Calculations on a V_Nb⁰ center in Co₂Nb (Fd3̄m) (simulation box of 24 atoms) with GGA-PBEsol yield a mean outward shift of the defect site's first shell of neighbours of -0.053 Å and a largest shift of a host atom of 0.307 Å.

With rev-vdW-DF2, we obtain for a W_Ta⁰ center in WTaS₂Se₂ (P3m1) (simulation box of 24 atoms) a mean outward shift of the defect site's first shell of neighbours of -0.029 Å and a largest shift of a host atom of 0.050 Å.

With GGA-PBE, we obtain for a neutral Ge-on-Si antisite (site 1 of 2) in GeSi3O8 (Cmmm) (24-atom cell) a mean outward shift of the defect site's first shell of neighbours of 0.068 Å and a largest shift of a host atom of 0.085 Å.

With r2SCAN meta-GGA, we obtain for a Vac_V⁰ center in V₂Ta Laves phase (Fd3̄m) (simulation box of 24 atoms) a mean outward shift of the defect site's first shell of neighbours of -0.141 Å and a largest shift of a host atom of 0.163 Å.

Calculations on a Zn_Mg⁰ center (site 1 of 2) in ordered Mg₀.₇₅Zn₀.₂₅O (P6̄m2) (simulation box of 32 atoms) with GGA-PBE yield a mean outward shift of the defect site's first shell of neighbours of 0.029 Å and a largest shift of a host atom of 0.049 Å.

Calculations on a V_Ta⁰ center (site 1 of 3) in Ta₅ZrC₆ (P3̄m1) (simulation box of 36 atoms) with r2SCAN meta-GGA yield a mean outward shift of the defect site's first shell of neighbours of 0.076 Å and a largest shift of a host atom of 0.098 Å.

With r2SCAN+rVV10, we obtain for a Mo_W⁰ center (next to 2 Se, 4 Te and 2 W) in MoW₃Se₄Te₄ (Pm) (simulation box of 24 atoms) a mean outward shift of the defect site's first shell of neighbours of 0.001 Å and a largest shift of a host atom of 0.017 Å.

With GGA-PBEsol, we obtain for a V_Al⁰ center (next to 1 As and 3 P) in Al₂InP₂As (P3m1) (simulation box of 24 atoms) a mean outward shift of the defect site's first shell of neighbours of -0.062 Å and a largest shift of a host atom of 0.306 Å.

With GGA-PBE, we obtain for a Fe_Cu⁰ center in CuFeMn₆ (Pm3̄) (simulation box of 32 atoms) (remark: doubtful) a mean outward shift of the defect site's first shell of neighbours of -0.022 Å and a largest shift of a host atom of 0.028 Å.

With GGA-PBEsol, we obtain for a V_Nb⁰ center (site 1 of 3) in ordered Ta₀.₂₅Nb₀.₇₅P (P1) (simulation box of 24 atoms) a mean outward shift of the defect site's first shell of neighbours of -0.043 Å and a largest shift of a host atom of 0.078 Å.

Calculations on a neutral Al vacancy (site 1 of 5) in CuAl7 (P2/m) (32-atom cell) with GGA-PBEsol yield a mean outward shift of the defect site's first shell of neighbours of -0.048 Å and a largest shift of a host atom of 0.434 Å.

Calculations on a V_Te⁰ center (3-fold site) in GeBi₂Te₄ (R3̄m) (simulation box of 28 atoms) with rVV10 yield a mean outward shift of the defect site's first shell of neighbours of -0.179 Å and a largest shift of a host atom of 0.421 Å.

Calculations on a V_O⁰ center (next to 3 Al) in AlGaO₃ (Cm) (simulation box of 30 atoms) with GGA-PBEsol yield a mean outward shift of the defect site's first shell of neighbours of -0.019 Å and a largest shift of a host atom of 0.190 Å.

Calculations on a V_Sb⁰ center (next to 3 Ga and 1 In) in GaIn₂Sb₃ (P3m1) (simulation box of 24 atoms) with r2SCAN meta-GGA yield a mean outward shift of the defect site's first shell of neighbours of -0.124 Å and a largest shift of a host atom of 0.940 Å.

With GGA-PBEsol, we obtain for a neutral N vacancy (next to 3 Ge) in Ge3Si3N8 (P-6) (28-atom cell) a mean outward shift of the defect site's first shell of neighbours of -0.122 Å and a largest shift of a host atom of 0.122 Å.

With GGA-PBEsol, we obtain for a neutral Cd-on-Ag antisite in AgCd (Pm-3m) (32-atom cell) a mean outward shift of the defect site's first shell of neighbours of 0.046 Å and a largest shift of a host atom of 0.046 Å.

Calculations on a V_Cr⁰ center in CrAuO₂ (C2/m) (simulation box of 32 atoms) with DFT-LDA yield a mean outward shift of the defect site's first shell of neighbours of 0.172 Å and a largest shift of a host atom of 0.195 Å.

Calculations on a neutral V-on-Ir antisite in A15 V3Ir (Pm-3n) (32-atom cell) with r2SCAN meta-GGA yield a mean outward shift of the defect site's first shell of neighbours of -0.016 Å and a largest shift of a host atom of 0.023 Å.

With PBE+D3(BJ), we obtain for a V_W⁰ center in MoWSe₃Te (P3m1) (simulation box of 24 atoms) a mean outward shift of the defect site's first shell of neighbours of -0.036 Å and a largest shift of a host atom of 0.230 Å.

With GGA-PBE, we obtain for a V_Si⁰ center (site 1 of 2) in ordered Ge₀.₅Si₂.₅N₄ (I4̄) (simulation box of 28 atoms) a mean outward shift of the defect site's first shell of neighbours of 0.124 Å and a largest shift of a host atom of 0.198 Å.

Calculations on a P_Ga⁰ center in GaIn₂PAs₂ (P3m1) (simulation box of 24 atoms) with GGA-PBE yield a mean outward shift of the defect site's first shell of neighbours of -0.035 Å and a largest shift of a host atom of 0.175 Å.

Calculations on a V_Zn⁰ center in Sn₂ZnMgO₆ (R3) (simulation box of 40 atoms) with GGA-PBE yield a mean outward shift of the defect site's first shell of neighbours of 0.166 Å and a largest shift of a host atom of 0.182 Å.

Calculations on a V_C⁰ center (site 1 of 3) in Si₂CGe (Cm) (simulation box of 36 atoms) with DFT-LDA yield a mean outward shift of the defect site's first shell of neighbours of -0.202 Å and a largest shift of a host atom of 1.194 Å.

Calculations on a V_Mg⁰ center in C15 Zn₂Mg (simulation box of 24 atoms) with GGA-PBEsol yield a mean outward shift of the defect site's first shell of neighbours of -0.028 Å and a largest shift of a host atom of 0.150 Å.